CaPt6B4 in P-3m1 by DFT-r2SCAN -> per-atom electron population of the occupied Pt(5d) states 8.9, occupied Pt 5d band centre relative to EF -3.64 eV, per-atom electron population of the occupied B(2p) states 2.6, occupied B 2p band centre relative to EF -4.88 eV